DFT (PBE) predicts that BiScO3 (bismuth scandium oxide) (P3m1, trigonal) has a calculated band gap of 1.30 eV.